Calculated properties

formula, system, functional, remark, energy relative to the average of the states with one more and one fewer electron (positive means this form is never stable) [eV]
amorphous InGaZnO4, "O vacancy (charge +1; the missing O was bonded to 2 In, 1 Ga and 1 Zn; nearest metals In at 1.8 Å, In at 2.1 Å, Ga at 2.1 Å, Zn at 2.7 Å and In at 3.1 Å)", HSE06, not checked against measurements; a learned potential made the glass, -0.08